Calculated properties

DFT (r2SCAN) gives monoclinic MnB₄ (P2₁/c, No. 14) (remark: in its own antiferromagnetic order) a magnetic moment per atom of 0.00 μB/atom.
r2SCAN0 predicts that C15 ZrCr2 (Fd-3m) has a magnetic moment per atom of 0.06 μB/atom.
r2SCAN+D4 gives Nb5Ge3 (I4/mcm) a magnetic moment per atom of 0.00 μB/atom.
revPBE+D3 predicts that monoclinic K₃Cr₂P₃S₁₂ (P2₁/c, No. 14) (remark: it relaxed far from the starting structure; in its own antiferromagnetic order) has a magnetic moment per atom of 0.00 μB/atom.
rVV10 predicts that CdCl2-type NiCl₂ (R3̄m, No. 166) (remark: in its own antiferromagnetic order) has a magnetic moment per atom of 0.00 μB/atom.
BEEF-vdW predicts that CuAu-I-type MnPt (remark: in its own antiferromagnetic order) has a magnetic moment per atom of 0.00 μB/atom.
r2SCAN+rVV10 gives FeSi-type CoSi a magnetic moment per atom of 0.00 μB/atom.
PBE0 gives cubic Cr₂₃C₆ (Fm3̄m, No. 225) a magnetic moment per atom of 0.14 μB/atom.